Computed values

GeSi4 in R3m (-2.25% axial strain in the [11-20] direction) was studied in DFT-PBEsol, where its energy relative to the unstrained cell equals 5.172 meV/atom and its uniaxial stress, positive in tension equals -3.607 GPa. HfTaWC in P-6m2 was studied in MACE-MPA-0 (machine-learned potential), where its lowest optical phonon at the zone centre (negative if imaginary) equals 19.86 cm⁻¹.